DFT results

GW (G₀W₀@r2SCAN) gives Si2BP (I-42d) a computed band gap of 1.07 eV.
r²SCAN gives Sn3RhCo3Ge3Te6 (R-3) (temperature: 300, carriers: electrons, doping: 19) a longitudinal modulus, as AMSET was given it of 160 GPa.
HSE predicts that HfBaS3 (Pnma) has a computed least direct gap of 2.04 eV.
r2SCAN+rVV10 predicts that In5TlP6 (P31m) has a net moment of 0.00 μB per atom.
r²SCAN predicts that WTa2CN2 (P3m1) has a shear modulus of 259 GPa and a Young's modulus of 629 GPa.
r²SCAN gives Y2Te3S2(010) (Cmcm) a work function of 4.54 eV.
r²SCAN gives TaNiGa (Pnma) a net moment of 0.00 μB per atom.
r²SCAN gives RuTcY (Cmcm) a bulk modulus of 175 GPa.
r2SCAN+rVV10 predicts that IrNaSe2 (Fd-3m) has a shear modulus of 43 GPa and a Young's modulus of 109 GPa.
HSE06+D3 gives PtS2 (R-3m) a static permittivity of 11.7.
r²SCAN gives delafossite RhCuO2 (R-3m) a strongest infrared line of 569 cm⁻¹, a strength of the strongest infrared line of 1204 km/mol per formula unit, a strength per volume of all the infrared lines of 31.85 km/mol per Å³, a share of the strongest infrared line in the strength of all of 81 % and a highest vibration at Γ, without the longitudinal shift of 695 cm⁻¹.
r²SCAN predicts that ReRb3O5(10-1) (P-1) has a surface energy of 0.25 J/m².
r2SCAN+rVV10 gives CdMgTe2 (I-42d) a shear modulus of 13 GPa and a Young's modulus of 36 GPa.
Boltzmann equation in r2SCAN predicts that ZnCdTeS (Pca21) has a share of the lattice thermal conductivity that is tunnelling between modes at 300 K by the Boltzmann equation in r2SCAN of 2.80 %, a ratio of the best direction's lattice thermal conductivity to the worst's at 300 K by the Boltzmann equation in r2SCAN of 1.26, a lattice thermal conductivity in its worst direction at 300 K by the Boltzmann equation in r2SCAN of 3.02 W/(m K), a mean width of the phonons, as a share of their frequency, at 300 K by the Boltzmann equation in r2SCAN of 1.66 % and a mean lattice thermal conductivity in r2SCAN at 300 K of 3.5 W/(m K).
r²SCAN predicts that Sn2Cs6O7(110) (P21/c) has a surface energy of 0.30 J/m².
DFT-LDA gives Zr4N3Cl2 (P-3m1) a density of 6.12 g/cm³, an energy above competing phases of 16 meV/atom and a states at Fermi level of 0.36 per eV per atom.